Computed values

Q: What does r²SCAN+rVV10 give for pekovite (B2O8Si2Sr)?
A: The static εr is 6.6.

Q: What does r²SCAN, of the electrons alone, at long wavelengths give for KAuTe2 (P4/mbm)?
A: The birefringence is 1.470 and the n is 3.090.

Q: What does DFT-HSE06 give for LiScAs2O7 (C2)?
A: The enthalpy of formation is -2.04 eV per atom.

Task: estimate the DFT-r2SCAN result for elpasolite-type F6GaK2Na.
Answer: dω/dP of the highest-frequency Γ-point mode 9.74 cm⁻¹ per GPa, −∂ln ω/∂ln V of the highest-frequency phonon at Γ 0.91, pressure derivative of the highest Raman-active phonon frequency 9.74 cm⁻¹ per GPa, γ_min for Γ-point modes with ω > 50 cm⁻¹ 0.44, bulk modulus from hydrostatic compression 52 GPa and highest Γ-point phonon frequency without LO–TO splitting 559 cm^-1